compound	case	theory	remark	mean reaction energy per adsorbate for forming the adlayer from SiH$_4$(g) and H$_2$(g), at 15.0 nm⁻² [eV]
adlayer of atomic Si on Si-terminated hexagonal MoSi2(10-11)	lateral cell area: 1.07 nm²	RPBE//rev-vdW-DF2	not checked against measurements	0.16